At the DFT-r2SCAN level, YAuSe₂ [Pc, monoclinic] shows an occupation n_4d per Y atom of 1.8, an occupation n_5d per Au atom of 9.5, a gold 5d band centre (filled states only, valence band top at zero) of -3.81 eV, an occupation n_4p per Se atom of 4.7 and a selenium 4p band centre (filled states only, valence band top at zero) of -2.66 eV. According to DFT-r2SCAN, Cr₃Ni [Pm-3n, cubic] has a volume per atom of 12 A^3/atom. At the r²SCAN+rVV10 level, C30H38N6O4 [P-1] shows a volume per atom of 9 A^3/atom. According to r²SCAN+rVV10, SrLaAgS₃ [Pnma, orthorhombic] has a mean atoms-in-molecules (AIM) basin volume for Ag of 19.5 Å^3, a mean atoms-in-molecules (AIM) basin volume for Sr of 19.2 Å^3, a mean atoms-in-molecules (AIM) basin volume for La of 20.7 Å^3 and a mean atoms-in-molecules (AIM) basin volume for S of 29.3 Å^3. According to DFT-r2SCAN, Y₂MoCoSi₂C [Cm, monoclinic] has a free-carrier plasma energy without interband screening of 2.40 eV, a lowest principal unscreened plasma frequency of 2.25 eV, an energy of the lowest plasmon mode of 16.90 eV, a percentage of solar radiation absorbed by an opaque slab of 50 %, a T_vis of a 10 nm film of 26 % and a spectral width of the hyperbolic regime of 0.00 eV. According to DFT-r2SCAN, Y2MnNi9 [P4/mmm] has a dNN(Mn–Ni) of 2.49 Å, a shortest Ni–Ni bond length of 2.49 Å and a dNN(Y–Ni) of 2.66 Å. According to DFT-HSE06, Li₂CuFeO₄ [P2/m, monoclinic] has a computed band gap Eg of 1.9 eV. At the DFT-r2SCAN level, Ba2Pt3Sn4Ge [P-4m2] shows a spectral width of the hyperbolic regime of 0.00 eV and an absorptive part ε2 of the interband dielectric function averaged from 800 to 2500 nm of 42. At the r²SCAN+rVV10 level, Y₄NiTe₂Se [P2/m, monoclinic] shows a D(EF) with spin-orbit interaction of 0.51 per eV per atom. According to DFT-r2SCAN, Y2NiAl4Ge2 [I4/mmm] has an electric field gradient Vzz at Al of 3.36 ×10²¹ V/m², a (Vxx − Vyy)/Vzz at the Al site of 0.64, an Al NQCC (absolute value) of 11.9 MHz, a highest Al NQR frequency of 3.35 MHz, an electric field gradient Vzz at Ge of 2.40 ×10²¹ V/m² and a (Vxx − Vyy)/Vzz at the Ge site of 0.00. At the DFT-r2SCAN level, LaNiGeSi₂ [I4mm, tetragonal] shows a lightness in the CIE L*a*b* color space of 80, a color coordinate a* of 0.00, a b* value of 2 and a C*ab of 2. At the DFT-r2SCAN level, Y₃Ni₂Ag [P4/mmm, tetragonal] shows an imaginary part of the interband dielectric function at 0.5 eV of 39, an imaginary part of the interband dielectric function at 0.75 eV of 21, an imaginary part of the interband dielectric function at 1 eV of 18, an imaginary part of the interband dielectric function at 1.25 eV of 15, an imaginary part of the interband dielectric function at 1.5 eV of 11 and an imaginary part of the interband dielectric function at 2 eV of 8.2. According to r²SCAN+rVV10, Sr₂PaCl₈ [C2/m, monoclinic] has an enthalpy of formation of -2.6 eV per atom. According to r²SCAN+rVV10, BaAgAuSiTe₄ [C2, monoclinic] has an electron effective mass m* along a direction tilted 13° from the reciprocal axis a* of 0.36 mₑ, an electron effective mass along b of 0.44 mₑ and an electron effective mass in a direction tilted 13 degrees from the c axis of 0.64 mₑ. According to r²SCAN+rVV10, La₂Sc₂Sb₂P [I4/mmm, tetragonal] has an electric field gradient Vzz at La of -11.7 ×10²¹ V/m², a (Vxx − Vyy)/Vzz at the La site of 0.00, a La NQCC (absolute value) of 58.3 MHz, a highest La NQR frequency of 12.5 MHz, an electric field gradient Vzz at Sc of -9.34 ×10²¹ V/m² and a (Vxx − Vyy)/Vzz at the Sc site of 0.06. At the DFT-r2SCAN level, 193Ir Mössbauer spectroscopy of V₂CoIr₉ [P4/mmm, tetragonal] shows an average isomer shift relative to Ir metal of 0.61 mm/s. At the DFT-r2SCAN level, LiCd₂IO₆ [R-3, rhombohedral] shows a m*_DOS (electrons) of 0.33 mₑ, an effective conduction band density of states (300 K) of 4.8e+18 cm^-3, a splitting between the lowest and second-lowest conduction bands of 2.76 eV, a mh* of 2.8 mₑ, a valence band DOS mass of 4.3 mₑ and a VB effective density of states at 300 K of 2.3e+20 cm^-3. At the DFT-HSE06 level, InSiTe₃ [C2/m, monoclinic] shows a computed Eg^dir of 1.18 eV, a computed band gap in the presence of spin-orbit coupling of 0.92 eV and a computed minimum direct band gap with spin-orbit coupling of 1.17 eV. At the DFT-r2SCAN level, YAu₂O₄ [C2/c, monoclinic] shows a 46 component of the elastic stiffness tensor in Voigt notation of -8.2 GPa. According to DFT-r2SCAN, Na₃MgRu₂O₆ [P-1, triclinic] has a conduction-band effective mass of 7.20 mₑ. At the DFT-r2SCAN level, Ca8IrPd2 [C2/m] shows an enthalpy of formation of -0.4 eV per atom. At the DFT-HSE06 level, Cu2CrS4 [I-42m] shows a computed band gap Eg of 1.1 eV. At the DFT-r2SCAN level, Sr₃Cu₂Au₄ [C2/m, monoclinic] shows an occupation n_3d per Cu atom of 9.9, a DOS-weighted average of E − EF over occupied Cu 3d states of -2.60 eV, an occupation n_5d per Au atom of 9.8 and a DOS-weighted average of E − EF over occupied Au 5d states of -4.73 eV. According to r²SCAN+U, Zn₄Mn₅Te₃O₁₈ [C2/c, monoclinic] has a volume per atom of 12 A^3/atom. At the DFT-r2SCAN level, Sc₂MgRh₄In [R-3m, rhombohedral] shows a shear modulus G of 71.4 GPa, a Young's modulus of 185 GPa, a Poisson's ratio of 0.30, a density of 8.31 g/cc, a bulk modulus (K) of 152 GPa and a universal anisotropy factor AU of 0.01. According to DFT-r2SCAN, Y₂Ni₃Cu₄ [Fmmm, orthorhombic] has a small-sphere absorption in water over the 400–700 nm range of 18 μm²/μm³ and a small-sphere absorption in water over the 700–1350 nm range of 4.5 μm²/μm³. At the DFT-r2SCAN level, Ca₂RhIr₃Sb₄ [P-4m2, tetragonal] shows a relative change in magnetic moment per unit volumetric strain, (dM/M)/(dV/V) of 6.05 and a bulk modulus (K) of 119 GPa. According to DFT-r2SCAN, C₁₇H₁₆O₄S [Cc, monoclinic] has a r²SCAN energy gap without spin-orbit interaction of 3.58 eV. According to r²SCAN+rVV10 shifted to the HSE06 gap, C₁₈H₁₆FNO₂S₂ [P-1, triclinic] has a refractive index at 589 nm for light polarized at 23° to b of 1.60, a principal refractive index at 589 nm (axis inclined 13° to c) of 1.91 and a refractive index n at 40° from [100] (λ = 589 nm) of 2.06. At the DFT-HSE06 level, Ba₂Be₂PuO₆ [R-3m, rhombohedral] shows a computed band gap Eg of 3.1 eV. At the r²SCAN+rVV10 level, FrEuMnSe₃ [Cmcm, orthorhombic] shows a Eu spin moment magnitude (with SOC) of 6.48 μ_B, a Mn spin moment magnitude (with SOC) of 4.08 μ_B and a total spin moment (SOC included) of 10.98 μB per formula unit. According to DFT-r2SCAN, BaLuCuS₃ [Cmcm, orthorhombic] has a mean atoms-in-molecules (AIM) basin volume for Ba of 25.6 Å^3, a mean atoms-in-molecules (AIM) basin volume for Lu of 13.5 Å^3, a mean atoms-in-molecules (AIM) basin volume for Cu of 13.0 Å^3 and a mean atoms-in-molecules (AIM) basin volume for S of 27.4 Å^3.